Within PBEsol, the NbPt2 (010) surface in #71 (t_film = 4.0 Å) is found to have a ⟨dNN⟩ of 2.658 Å, a separation of the film's two opposite outermost atomic planes of 2.749 Å and a shortest interatomic contact of 2.658 Å.
Within PBEsol, the (001) surface of VNbSe4 in P21/c (8.6 Å film) is found to have a ⟨dNN⟩ of 2.385 Å, a separation of the film's two opposite outermost atomic planes of 6.947 Å and a shortest interatomic contact of 2.281 Å.
Within LDA, the PdAu (11-20) surface in #166 (t_film = 7.0 Å) is found to have a ⟨dNN⟩ of 2.703 Å, a separation of the film's two opposite outermost atomic planes of 5.531 Å and a shortest interatomic contact of 2.653 Å.
the MgHg3ZnTe5 (100) surface in #44 (t_film = 4.5 Å) was studied in PBEsol, where its ⟨dNN⟩ equals 2.693 Å, its separation of the film's two opposite outermost atomic planes equals 3.268 Å and its shortest interatomic contact equals 2.568 Å.
Within PBEsol, the (11-20) surface plane of Al2O3 (aluminum oxide) in #160 (t_film = 7.5 Å) is found to have a ⟨dNN⟩ of 1.797 Å, a separation of the film's two opposite outermost atomic planes of 7.229 Å and a shortest interatomic contact of 1.708 Å.
Within PBEsol, the delafossite CuRhO2 (10-10) surface in #166 (t_film = 3.5 Å) is found to have a ⟨dNN⟩ of 1.823 Å, a separation of the film's two opposite outermost atomic planes of 2.956 Å and a shortest interatomic contact of 1.781 Å.
the TaW (100) surface in #65 (t_film = 4.9 Å) was studied in PBE, where its ⟨dNN⟩ equals 2.664 Å, its separation of the film's two opposite outermost atomic planes equals 2.900 Å and its shortest interatomic contact equals 2.639 Å.
the Ta3Ti (110) surface in #225 (t_film = 7.0 Å) was studied in PBE, where its ⟨dNN⟩ equals 2.776 Å, its separation of the film's two opposite outermost atomic planes equals 4.572 Å and its shortest interatomic contact equals 2.763 Å.
Within LDA, the orthorhombic nickel germanide (010) surface (t_film = 6.9 Å) is found to have a ⟨dNN⟩ of 2.299 Å, a separation of the film's two opposite outermost atomic planes of 5.176 Å and a shortest interatomic contact of 2.289 Å.
Within PBE, the CoNi4Al5 (110) surface in #83 (t_film = 4.6 Å) is found to have a ⟨dNN⟩ of 2.409 Å, a separation of the film's two opposite outermost atomic planes of 3.433 Å and a shortest interatomic contact of 2.384 Å.
A 2D form of 2H-molybdenum ditelluride (2-layer slab) was studied in rev-vdW-DF2, where its ⟨dNN⟩ equals 2.729 Å, its z_max − z_min of the atomic positions equals 10.66 Å and its average interlayer spacing equals 7.027 Å.
Within rev-vdW-DF2, a 2D form of MnNiTe2 in #160 (thickness 1 layer) is found to have a ⟨dNN⟩ of 2.562 Å, a z_max − z_min of the atomic positions of 3.818 Å and a cell parameter a of 3.924 Å.